Relaxed structures from a DFT study of the gas-phase ligand exchange MoOCl3 + Al(N(CH3)2)3 → MoO(N(CH3)2)Cl2 + Al(N(CH3)2)2Cl

They can include metastable forms and fragments. Learned potentials proposed many of the starting structures.

The products' complex (1 Al, 6 C, 3 Cl, 18 H, 1 Mo, 3 N and 1 O atoms, doublet), relaxed in ωB97X-D3(BJ):
33
pbc="F F F"
Mo 1.384 -1.112 1.275
Cl 0.4 1.992 -2.128
Cl 2.913 -2.754 0.722
Cl 2.806 -0.36 2.932
O 0.098 -1.831 1.988
Al -0.178 0.584 -0.636
C 0.101 -2.226 -1.223
H 0.718 -3.133 -1.124
H -0.798 -2.334 -0.604
H -0.213 -2.118 -2.274
N 0.869 -1.033 -0.809
C 2.032 -0.867 -1.711
H 2.623 -1.792 -1.745
H 2.682 -0.052 -1.366
H 1.686 -0.608 -2.723
C -2.633 -0.511 0.422
H -3.32 0.049 1.088
H -1.933 -1.063 1.065
H -3.249 -1.263 -0.113
N -1.942 0.368 -0.499
C -2.882 1.086 -1.343
H -3.502 0.39 -1.943
H -2.356 1.753 -2.041
H -3.577 1.705 -0.742
C 1.896 1.88 0.829
H 2.44 2.012 1.773
H 2.599 1.513 0.069
H 1.512 2.851 0.48
N 0.773 0.931 1.01
C -0.073 1.394 2.131
H -0.433 2.415 1.926
H 0.502 1.396 3.07
H -0.945 0.739 2.246

An intermediate (1 Al, 6 C, 3 Cl, 18 H, 1 Mo, 3 N and 1 O atoms, doublet), relaxed in ωB97X-D3(BJ):
33
pbc="F F F"
Mo 1.365 -2.557 -0.934
Cl 1.644 -1.547 1.3
Cl 1.793 -4.548 0.111
Cl 0.274 -3.664 -2.627
O 2.662 -1.923 -1.696
Al 0.344 0.122 0.44
C 2.117 1.45 -1.446
H 1.824 2.223 -2.185
H 3.175 1.641 -1.178
H 2.095 0.477 -1.955
N 1.259 1.468 -0.28
C 1.375 2.723 0.444
H 2.424 2.927 0.739
H 0.771 2.703 1.363
H 1.035 3.582 -0.167
C -1.315 -0.269 2.781
H -2.333 -0.699 2.667
H -0.618 -1.104 2.946
H -1.326 0.338 3.707
N -0.924 0.517 1.632
C -1.812 1.642 1.409
H -1.505 2.215 0.519
H -1.819 2.342 2.267
H -2.862 1.317 1.25
C -0.678 -0.575 -2.153
H -1.449 0.186 -1.945
H 0.17 -0.081 -2.642
H -1.09 -1.333 -2.833
N -0.245 -1.194 -0.884
C -1.373 -1.953 -0.285
H -2.186 -1.264 -0.013
H -1.744 -2.708 -0.992
H -1.048 -2.455 0.64

The reactants' complex (1 Al, 6 C, 3 Cl, 18 H, 1 Mo, 3 N and 1 O atoms, doublet), relaxed in ωB97X-D3(BJ):
33
pbc="F F F"
Mo -0.93 -1.977 1.04
Cl -1.56 -1.018 3.043
Cl 0.107 -3.773 1.996
Cl -2.907 -3.068 0.71
O -0.241 -1.926 -0.567
Al 0.151 -0.086 -0.441
C 0.295 1.339 -2.89
H 0.278 2.441 -2.994
H 0.813 0.93 -3.779
H -0.749 0.988 -2.928
N 0.935 0.927 -1.655
C 2.315 1.364 -1.565
H 2.94 0.937 -2.374
H 2.761 1.061 -0.605
H 2.397 2.466 -1.633
C 1.142 0.331 2.299
H 2.029 0.961 2.106
H 0.276 0.986 2.437
H 1.301 -0.214 3.243
N 0.938 -0.601 1.187
C 2.169 -1.399 1.017
H 2.069 -2.1 0.178
H 2.374 -1.987 1.925
H 3.033 -0.741 0.826
C -2.617 -0.261 -0.997
H -2.759 0.642 -1.615
H -2.266 -1.08 -1.64
H -3.593 -0.555 -0.582
N -1.654 0.006 0.089
C -2.159 1.127 0.885
H -3.116 0.868 1.365
H -1.456 1.405 1.678
H -2.319 2.008 0.239
